Simulation summary

Within rev-vdW-DF2, adsorbed SiH3SiH2SiH2 on the Si-terminated tetragonal-phase MoSi2(112) slab with a preadsorbed N(CH3)2 coverage of 4.0 nm⁻² (slab area 1.24 × 10⁻¹⁴ cm² per cell) is found to have a shortest Si-Si bond length at the adsorbate/surface interface of 2.38 Å, an intra-adsorbate Si–H bond length of 1.50 Å and a maximum Si–Si bond distance in the adsorbate of 2.36 Å.

Within rev-vdW-DF2, SiH3SiH2SiH2 adsorbed on Si-terminated tetragonal WSi2(112) precovered with 8.0 Cl per nm² (1.24 nm² cell) (remark: the surface itself rearranges; the layer rearranges into a lower form than its reference; the layer has a lower arrangement that the search missed; may include a further rebuilding of the surface) is found to have a shortest Si-Si bond length at the adsorbate/surface interface of 2.37 Å, a max. Si-H bond length (adsorbate) of 1.50 Å and a r(Si–Si) within the adsorbate of 2.35 Å.

atomic Si adsorbed on Co/Si-terminated CoSi(100) precovered with 13.7 Si per nm² (slab area 1.17 × 10⁻¹⁴ cm² per cell) was studied in rev-vdW-DF2 (remark: the surface itself rearranges), where its shortest Si-Si bond length at the adsorbate/surface interface equals 2.43 Å.

Within rev-vdW-DF2, SiH2CH3/Si-terminated TaSi2(10-12) with an I precoverage of 6.5 nm⁻² (slab area 1.53 × 10⁻¹⁴ cm² per cell) (remark: an adsorbed state may be short-lived; the search may have missed a lower arrangement of the layer) is found to have a shortest Si-Si bond length at the adsorbate/surface interface of 2.21 Å, a smallest bond length between Si of the adsorbate and Ta of the surface of 2.84 Å, a smallest bond length between H of the adsorbate and Ta of the surface of 1.92 Å, an intra-adsorbate C–H bond length of 1.10 Å, an intra-adsorbate C–Si bond length of 1.88 Å and a max. Si-H bond length (adsorbate) of 1.60 Å.

SiH2Cl adsorbed on Sc/Si-terminated ScSi(010) (axes c < a < b) was studied in rev-vdW-DF2 (remark: some starts fell apart, so it may be short-lived), where its shortest Si-Si bond length at the adsorbate/surface interface equals 2.88 Å, its smallest bond length between H of the adsorbate and Sc of the surface equals 2.07 Å, its smallest bond length between Cl of the adsorbate and Sc of the surface equals 2.86 Å and its max. Si-H bond length (adsorbate) equals 1.59 Å.

Within rev-vdW-DF2, SiCH3 adsorbed on Si-terminated IrSi(011) (axes b < a < c) precovered with 12.7 Si per nm² (1.57 nm² cell) (remark: the surface itself rearranges) is found to have a shortest Si-Si bond length at the adsorbate/surface interface of 2.33 Å, an intra-adsorbate C–H bond length of 1.10 Å and an intra-adsorbate C–Si bond length of 1.88 Å.